crystal  space group  system  method  remark  result
rutile germanium dioxide  -  Ag at an interstitial site (Ag_{i}), dopant-favourable growth limit, μ_Ag − μ_Ag(elemental) = 0 eV  r2SCAN with HSE06 band edges + a hydrogenic model with r2SCAN's band mass  a lower state may be missing; not checked against measurements  ΔEf(q = 0) with the Fermi energy at the VBM 8.50 eV
3-atom bismuth nucleus on the clean InP(110) surface  -  most favorable lying-down configuration  r2SCAN+rVV10  -  r_min(Bi-Bi) within the cluster 3.01 angstrom; distance to the nearest surface P atom 2.61 angstrom; total Bader charge of the cluster 0.29 e; net spin magnetization of the cluster by Hirshfeld partitioning 0.9 Bohr magnetons; cluster–support adhesion energy, E_adh (gas-phase cluster fixed in the adsorbed geometry as reference, positive for binding) 3.72 eV
AlN(10-10) terminated by one F per surface Al atom and one H per surface N atom  -  recoil ejection of Al from the surface, Al bonded to 4 N atoms of the slab and 2.45 Å lower than the highest atom, initial velocity along the outward normal, 0.93 nm² supercell, T = 0 K  r2SCAN molecular dynamics  not checked against measurements; it probably comes clear as an ion, and the cost of making it neutral is counted; it probably has to squeeze past another atom; a weaker kick sends it skimming sideways, and might free it in the end  energy threshold for recoil-induced ejection (E_thr) 22.8 eV; threshold recoil energy divided by the unrelaxed removal energy 1.63
α-cristobalite SiO2(101) with 4.9 OCH3 per nm²  -  etch step (*O)3Si(OCH3) + HF(g) + NH3(g) → (*O)2SiF(OCH3) + *OH + NH3(g) (HF breaking the Si-O back bond, with NH3 as the proton's relay), simulation cell of 1.63 nm²  r2SCAN+rVV10  -  length of the new silicon–fluorine bond in the reaction product 1.60 angstrom; length of the new oxygen–hydrogen bond in the reaction product 0.96 angstrom
tantalum diboride  No. 191  Ga diffusion by exchange with a vacancy, substitutional on the Ta site, paired with V_Ta  RPBE on r2SCAN geometries  not checked against measurements; activation energies built on it missed their lab check  barrier to migration parallel to the (001) plane 4.35 eV; upper bound on the migration barrier for three-dimensional diffusion 6.82 eV; highest saddle-point energy for solute jumps, relative to the most stable solute–vacancy pair 4.35 eV
tungsten carbide  No. 187  Zn diffusion by exchange with a vacancy, substitutional on the C site, paired with V_C  PBEsol on r2SCAN geometries  not checked against measurements  vacancy–solute binding energy, positive for attraction 0.46 eV
cleavage of the Sn–O bond by aqueous HF2⁻ in the Sn(OH)3-OSn(OH)3 cluster model of SnO2  -  no extra explicit H2O, [etchant] = 1 M, pathway where the new group coordinates to the metal first  ωB97M-V/SMD//B3LYP-D4  this method missed its lab check; includes the metal's uptake of water; the metal may hold too few waters; with so few waters the separated reactants lie too high, so the etchant seems too reactive; forms with a further bridge, which can be much lower, were left out  ΔG(INT1) at 25 °C relative to separated reactants (scissile bond intact, incoming non-water ligand coordinated to the metal) -60.5 kJ/mol; G_rel(TS2) at 25 °C (Sn–F bond making, isolated reactants = 0) -26.2 kJ/mol; Gibbs free energy of the second intermediate (bond intact, new non-water ligand on the metal) relative to the separated reactants at 25 °C -96.7 kJ/mol; Gibbs free energy change at 25 °C from the isolated reactants to the third transition state (transfer of hydrogen) -44.0 kJ/mol
non-crystalline Ga-Zn oxide of metal composition Ga:Zn = 2:1  -  O atom (bonded to 2 Ga and 1 Zn; 3.62 Å from the defect) at an O vacancy (charge 0; the missing O was bonded to 2 Ga and 1 Zn; nearest metals Ga at 1.5 Å, Ga at 1.6 Å, Zn at 2.4 Å, Zn at 3.1 Å and Ga at 3.2 Å)  r2SCAN meta-GGA  such values missed their lab check; a learned potential made the glass  ¹⁷O quadrupole coupling C_Q (eQV_zz/h) 5.82 MHz; asymmetry parameter of the nuclear quadrupole interaction 0.83
anatase TiO2  I41/amd  N on O's site, net spin 0 μB at charge +1 and 1 μB at charge 0, in a metastable form at charge +1  DD-r2SCAN  one charge is never the lowest (negative U); a lower electronic state was found; the host itself traps this carrier about as well  (1+/0) donor level above the valence band 0.64 eV; (1+/0) donor level below the conduction band 3.33 eV
gallium phosphide  -  complex formed by H at an interstitial site and a P vacancy defect (H_{i}–Vac_{P}), charge +1, spin 1/2, about Cs symmetry, nucleus: Ga with 4 P at 2.36 Å, 3.86 Å from the atom with the most spin  r2SCAN on HSE06 geometries  this charge is never the stable one; the isotropic part lacks core polarization; in a test radical the isotropic part was over 25% off the all-electron value  A_iso(⁶⁹Ga) 84.9 MHz; b(⁶⁹Ga) (axial hf term, A∥ = a + 2b) 5.44 MHz
tungsten disilicide  No. 139  isolated 1.14 nm thick (110) slab, 5 atomic layers thick, top surface covered by an ordered oxygen overlayer at 5.6 atoms nm⁻²  PBEsol on rescaled r2SCAN geometries  this method missed its lab check on elements' work functions  work function Φ averaged over both faces 4.62 eV
(0001) slab in vacuum with 7 cation layers cleaved from bulk wurtzite ZnO (space group P6_3mc)  -  2×2 cell, adsorbates: OH⁻ (positive face) and H⁺ (negative face), coverage 2 per 36 Å² on each face  r2SCAN+rVV10  not checked against measurements  average Bader charge per cation in cation layer 7 from the P+ surface 1.27 e
TS of the ligand exchange SiH(OCH3)3(g) + SiH4(g) → SiH2(OCH3)2(g) + SiH3OCH3(g)  -  reaction path with spin multiplicity 1  ωB97X-D3(BJ)  -  length of the breaking Si–O bond 1.74 angstrom; Mayer bond order of the breaking Si–O bond 0.76; length of the breaking Si–H bond 1.62 angstrom; Mayer bond order of the breaking Si–H bond 0.57; bond-forming Si···H distance 1.81 angstrom; Mayer bond order of the forming Si-H bond 0.34
pristine β-Ga2O3(010)  -  top Ga atom (originally bonded to 3 O) carrying 3 Cl and 1 en (the surface has 3 H on its O atoms; en = ethylenediamine), surface area of 1.37 nm² per cell  r2SCAN+rVV10  a state may be metastable; the surface is metastable, as it has a lower form  Bader charge on Ga 1.83 e; Σq_Bader over the ligands -1.70 e; outward displacement Δz of the gallium atom 1.88 angstrom; shortest Ga-surface bond distance, d_min 1.91 angstrom; number of remaining Ga–surface bonds 2
amorphous phase of In-Ga-Zn-O with 4:1:1 cation stoichiometry  -  In atom (bonded to 5 O; 3.73 Å from the defect) at an O vacancy (charge +2; the missing O was bonded to 4 In; nearest metals In at 2.0 Å, In at 2.3 Å, In at 2.5 Å, In at 2.6 Å and In at 3.1 Å)  HSE06 on r2SCAN geometries  such values missed their lab check, which had only other elements; a learned potential made the glass; includes a lasting rearrangement of the glass  ¹¹⁵In quadrupolar coupling constant C_Q -82 MHz
the aqueous cleavage of the Si-H bond of Si(OH)-H on an edge of a ten-atom cage cut from silicon and capped with H, as on a (100) face (a cluster model of silicon) by F⁻ with NH4⁺  -  3 further explicit waters, etchant at 1 mol/L, its parts already together, associative path  PBE0-D3(BJ)/SMD//B3LYP-D4  this method missed its lab check  maximum Gibbs energy rise from the reactants or any minimum to a later transition state at 25 °C 67.9 kJ/mol; log10 of the Eyring rate constant per bond (s⁻¹) at 25 °C and 1 M preassociated etchant 0.9
SiH3SiH2SiH2 adsorbed on Si-terminated NiSi2(111) precovered with 15.6 Ni per nm²  -  1.15 nm² cell  RPBE//rev-vdW-DF2  the same calculation in rev-vdW-DF2 missed its lab check on clean surfaces; an adsorbate has partly split; an adsorbed state may be short-lived  E_f (vs. SiH4(g), H2(g)) -2.26 eV
NH2/NH-terminated β-Si3N4(0001) with 6.0 NH2 nm⁻² and 6.0 NH nm⁻²  -  N atom (in C8H21N3Ta; bonded to 2 H and Ta) of the adsorbed product of the step N-Ta(NtBu)(NEt2)2* + NH3 → N-Ta(NtBu)(NH2)(NEt2)* + HNEt2 (earlier: Ta(NtBu)(NEt2)3 binds at N-H and loses NEt2 as HNEt2), areal coverage of 0.67 per square nanometer  HSE06 ΔSCF on r2SCAN+rVV10 geometries  not checked against measurements; the product may have lower forms  N 1s binding energy shift relative to N bonded to 3 H in gas-phase NH3 -2.96 eV
a-Al2O3 on a-In3GaZn2O8  -  Zn atom (bonded to 4 O at 1.90 to 2.12 Å; 4.5 Å from the defect's centre; 3.6 Å into the amorphous In3GaZn2O8 from the interface) at an O vacancy (charge 0; 1.1 Å into the amorphous In3GaZn2O8 from the interface) in a stack  PBEsol ΔSCF on HSE06 geometries  atoms' shifts narrowly missed their lab check; one small model of the interface; includes a wider rearrangement of the stack; atoms move off their sites  Zn 2p core-electron binding energy shift (ΔCEBE), zeroed at the interior average of the amorphous In3GaZn2O8 film without the defect 0.15 eV; zinc 2p chemical shift excluding final-state screening, referred to the average photoemission line inside the amorphous In3GaZn2O8 film without the defect 0.05 eV; screening contribution to the Zn 2p binding-energy shift with respect to the average inside the a-In3GaZn2O8 without the defect 0.10 eV
As2 Ga1 In1  -  PKA on the As sublattice, CuAu-type ordered zinc blende, 2 Ga + 2 In nearest neighbours, 144-atom supercell, 0 K, PKA along [1 -0.03 0.14], 47° from the nearest bond, impact parameter 1.8 Å to the Ga atom 4.5 Å ahead along the path, single trajectory at E_PKA = 11.9 eV  PBEsol on r2SCAN geometries  not checked against measurements  stored energy of the relaxed damage 4.84 eV
alpha-Al2O3  R-3c  vanadium (V, which isn't a vacancy) on Al's site, charge 0, spin 1, about C3 symmetry, nucleus: Al with 6 O at 1.85 to 1.97 Å, 3.52 Å from the atom with the most spin, mean of 6 alike  r2SCAN on HSE06 geometries  the isotropic part lacks core polarization  isotropic ²⁷Al HFCC 3.72 MHz; b(²⁷Al) = (A∥ − A_iso)/2 0.62 MHz
reaction MoO2(acac)2* → MoO2(acac)* + acac* on Mo(110) precovered with 4.6 NH per nm²  -  1.75 nm² cell, acac: acetylacetonate  harmonic transition-state theory on r2SCAN+rVV10//rev-vdW-DF2  the same calculation in rev-vdW-DF2 missed its lab check on clean surfaces' barriers; only an estimate, as no saddle converged; may be too fast, as any rise to the separated fragments isn't counted  log10 k_fwd (s⁻¹) at 200 °C -3.8; log10 k_fwd (s⁻¹) at 300 °C -0.7; log10 k_fwd (s⁻¹) at 400 °C 1.5; log10 of the reactive sticking coefficient at 300 °C, neglecting site blocking by the layer 0.0
gas-phase ion-pair formation e⁻ + Ni(OH)(dmamp) → Ni(dmamp)⁺ + OH⁻ + e⁻  -  dmamp: 1-dimethylamino-2-methyl-2-propoxo  B2GP-PLYP-D3(BJ)//ωB97X-D3(BJ)  not checked against measurements  thermodynamic threshold (T = 0 K) 8.82 eV
reaction Ni(Me-amd)2* → Ni(Me-amd)* + Me-amd* on Al/Ni-terminated NiAl(110) precovered with 11.0 H per nm²  -  1.64 nm² cell, Me-amd: N,N'-dimethylacetamidinate  harmonic transition-state theory on r2SCAN+rVV10//rev-vdW-DF2  the same calculation in rev-vdW-DF2 missed its lab check on clean surfaces' barriers; the barrier may be far too high, as the path may not begin at the reactant's lowest pose; may be too fast, as any rise to the separated fragments isn't counted  log10 k_fwd (s⁻¹) at 200 °C 1.2; log10 k_fwd (s⁻¹) at 300 °C 3.4; log10 k_fwd (s⁻¹) at 400 °C 5.0; log10 of the reactive sticking coefficient at 300 °C, neglecting site blocking by the layer 0.0
indium gallium zinc oxide  No. 160  substitutional Rh on the In site (Rh_{In}), ordered model, charge q = 0, n_def = 1×10²⁰ cm⁻³  r2SCAN + T-matrix and Boltzmann transport  this method missed its lab check; the real, disordered material conducts heat much less well  average phonon-defect scattering rate at 0.5 THz due to force-constant changes only 0.0035 ns⁻¹; average phonon-defect scattering rate at 1 THz due to force-constant changes only 0.054 ns⁻¹; average phonon-defect scattering rate at 1.5 THz due to force-constant changes only 0.29 ns⁻¹; average phonon-defect scattering rate at 2 THz due to force-constant changes only 0.97 ns⁻¹; average phonon-defect scattering rate at 3 THz due to force-constant changes only 29 ns⁻¹; average phonon-defect scattering rate at 4 THz due to force-constant changes only 29 ns⁻¹
non-crystalline Ga-Zn oxide of metal composition Ga:Zn = 1:1  -  Zn atom (bonded to 4 O; 3.07 Å from the defect) at an O vacancy (charge 0; the missing O was bonded to 2 Ga and 1 Zn; nearest metals Ga at 1.4 Å, Zn at 1.8 Å, Ga at 2.0 Å, Zn at 3.1 Å and Zn at 3.2 Å)  HSE06 on r2SCAN geometries  such values missed their lab check; a learned potential made the glass  ⁶⁷Zn quadrupole coupling C_Q (eQV_zz/h) 21.5 MHz
an extra Sb atom in amorphous Ru70Ta30  -  relaxed from the largest voids, mean over sites  PBEsol on r2SCAN geometries  the same calculation in r2SCAN missed its lab check; a learned potential made the glass; other atoms move most in some hops; single hops understate the barrier to diffusion  lowest barrier for a single hop 1.70 eV
single adsorbed aluminum atom on (111)-oriented rhodium strained 1.5% in biaxial tension  -  -  transition-state theory on RPBE with PBEsol's prefactor  not checked against measurements  hop frequency per pathway in the easiest direction at 25 °C 1.4e+09 s⁻¹; hop frequency per pathway in the easiest direction at 100 °C 6.9e+09 s⁻¹; hop frequency per pathway in the easiest direction at 250 °C 4.4e+10 s⁻¹; hop frequency per pathway in the easiest direction at 400 °C 1.2e+11 s⁻¹
V_O + H near the interface of a-Al2O3 on a-SiO2  -  5.2 Å from interface 1 on the amorphous Al2O3 side  HSE06 hybrid DFT  one site in one model; its depth differs with its charge  total spin moment in charge state +1 0.00 Bohr magnetons; nearest-neighbour distance of the H atom (H–Al), q = +1 1.634 angstrom; IAO charge of the H atom, charge state +1 -0.24 e
3/4-ML Cl-covered GaN(0001) (ML = one Cl per top Ga)  -  etch step *GaCl2 + *N + HF(g) + HF(g) → *GaCl2-F + *N-H + HF(g), where F is shared with Ga and Ga (HF splitting its H-F bond over GaCl2 and N, with a second HF as the proton's relay), surface area of 1.05 nm² per cell  rev-vdW-DF2//r2SCAN+rVV10  not checked against measurements; a higher saddle may lie on the way; other bonds change too; the polar slab has an unscreened field; the product isn't quite the equation's; the saddle covers only a later part of the step; the saddle covers only part of the step  reverse barrier from an intermediate 0.72 eV
otherwise clean GaAs(001) surface in its c(4×4)α reconstruction  -  reaction PH3(g) + Cl* → PH2* + HCl(g) (exchange with a surface group; the molecule's H atom bonds to the surface group's Cl atom, and the rest of the molecule stays on the surface) at a surface Ga atom, H on a neighbouring As, middle dimer of its block, 1.28 nm² cell  r2SCAN+rVV10  not checked against measurements; includes a rearrangement after desorption  energy needed to release the adsorbed product into the gas phase -0.13 eV
reaction Ni(EtCp)2(g) + 5/2 (CH3)3CNH2(g) → Ni(s) + 43/4 C2H4(g) + 5/2 HCN(g)  -  -  ωB97M(2) with measured sublimation enthalpies  the same calculation in ωB97M-V missed its lab check  ΔH(298 K) of reaction 11.50 eV